| compound | space group | method | lattice parameter a [Å] | c lattice constant [Å] | crystallographic density Dx [g/cm³] | mean distance to the closest neighbouring atom [Å] | shortest interatomic distance d_min [Å] |
|---|---|---|---|---|---|---|---|
| tetragonal La2PAs | P4/mmm, no. 123 | r²SCAN | 4.336 | 6.132 | 5.527 | 3.066 | 3.066 |